Computed values

r2SCAN+rVV10 gives HgSb in Pbca a net magnetic moment of 0.00 μB per atom.